Calculated properties

Within r2SCAN, Mg2SiGeP2As2 [C2] (C2 order with 50% unlike pairs) is found to have an energy relative to the C2 order with 67% unlike pairs of 0.888 meV/atom.